{"compound": "amorphous InGaZnO4 (cooled at 270 K/ps)", "system": "In atom (bonded to 6 O at 2.09 to 2.45 Å), defect-free, quenched sample 4", "method": "DFT (r2SCAN)", "remark": "such values missed their lab check, which had only other elements; a learned potential made the glass", "¹¹⁵In quadrupolar coupling constant C_Q [MHz]": 180, "quadrupolar asymmetry parameter ηQ": 0.19}